First-principles data

TiZrSrBaO6 in Pmmm, #47
functional: rSCAN
remark: doubtful: it includes the strain energy of another functional's geometry
enthalpy of mixing ΔH_mix from the P4/mmm end members Ba2ZrTiO6 and Sr2ZrTiO6: 3.217 meV atom⁻¹